When the head-to-tail 90° domain wall on (011) in polar orthorhombic (Pca21) HfO2 (a twin that exchanges b and c, by the operation (-a,c,b)) is calculated with HSE06 on r2SCAN+rVV10 geometries (remark: not checked against measurements), the computed band gap (of a single domain, on the supercell's k-mesh) is 6.10 eV, the computed band gap (with the walls, on the supercell's k-mesh) is 5.64 eV, the VBM shift relative to a single domain is 0.11 eV, the conduction band edge energy referenced to the single-domain conduction band edge is -0.35 eV and the size of the potential step across the wall is 0.38 eV.
We ran r2SCAN+rVV10 on magnesium-doped HfO₂ in the polar Pca2_1 phase, Mg on 3.12% of cation sites with compensating V_O on 1.56% of O sites ((111) layer biaxially strained by +2%, one Hf₃₁MgO₆₃ quasirandom cell, no configurational averaging) (remark: not checked against measurements) and found that its computed band gap (counting any defect levels) is 4.20 eV.